First-principles data

We ran HISS on Zr6FeSb2 (P-62m) and found that its density of states within about 0.2 eV of the Fermi level is 0.493 states/eV per atom.